{"compound": "Hf4Ta2Al3C3", "space_group": "C2/c", "method": "HSE06 hybrid DFT", "average DOS within approximately ±0.4 eV of the Fermi level [states/eV per atom]": 0.261}
{"compound": "Rh3Pt5", "space_group": "I4/mmm", "method": "optB86b-vdW", "average DOS within approximately ±0.4 eV of the Fermi level [states/eV per atom]": 1.609}
{"compound": "Sr2FeO3Br", "space_group": "P4/nmm", "method": "BEEF-vdW", "average DOS within approximately ±0.4 eV of the Fermi level [states/eV per atom]": 0.341, "largest local magnetic moment (spin contribution) [μ_B]": 3.673}
{"compound": "NiCoRh8", "space_group": "P2/m", "method": "HSE06 hybrid DFT", "average DOS within approximately ±0.4 eV of the Fermi level [states/eV per atom]": 0.748, "spin polarization near EF [%]": -0.98, "largest local magnetic moment (spin contribution) [μ_B]": 2.468}
{"compound": "La4Te7", "space_group": "Cmm2", "system": "neutral Te vacancy (6-fold site), 33-atom cell", "method": "r2SCAN meta-GGA", "average DOS within approximately ±0.4 eV of the Fermi level [states/eV per atom]": 0.198}
{"compound": "Ni3Pt2Y", "space_group": "P6/mmm", "system": "substitutional Lu on the Y site, 1 in every 6 substituted", "method": "r2SCAN meta-GGA", "average DOS within approximately ±0.4 eV of the Fermi level [states/eV per atom]": 0.787}
{"compound": "ordered Sn0.5Ge0.5Pb3", "space_group": "P-42m", "method": "SCAN", "average DOS within approximately ±0.4 eV of the Fermi level [states/eV per atom]": 0.242}
{"compound": "NbRu2Al", "space_group": "Fm-3m", "system": "Cu substituting for Al, 1 in 8", "method": "BEEF-vdW", "average DOS within approximately ±0.4 eV of the Fermi level [states/eV per atom]": 0.403}
{"compound": "GaCuZr", "space_group": "P-6m2", "system": "neutral interstitial Cu, 36 atoms per supercell", "method": "r2SCAN meta-GGA", "average DOS within approximately ±0.4 eV of the Fermi level [states/eV per atom]": 0.396}
{"compound": "C15 Rh2Pu", "method": "DFT-LDA", "average DOS within approximately ±0.4 eV of the Fermi level [states/eV per atom]": 2.176, "spin polarization near EF [%]": 74.77, "largest local magnetic moment (spin contribution) [μ_B]": 4.682}
{"compound": "A15 V3Ir", "space_group": "Pm-3n", "system": "Sb substituting for Ir, 1 in 8", "method": "r²SCAN+SOC", "average DOS within approximately ±0.4 eV of the Fermi level [states/eV per atom]": 0.803}
{"compound": "PdZrSc2", "space_group": "P4/mmm", "system": "neutral Sc on the Zr site, 32 atoms per supercell", "method": "HSE06 hybrid DFT", "average DOS within approximately ±0.4 eV of the Fermi level [states/eV per atom]": 0.824}